When D019 WIr3 [P63/mmc] is calculated with DFT (LDA) (remark: doubtful: it includes the strain energy of another functional's geometry), the formation energy is -0.3 eV per atom. We ran RPA@PBEsol on FeCoNi2 [P4/mmm] (remark: doubtful: it includes the strain energy of another functional's geometry) and found that its formation energy is -0.1 eV per atom.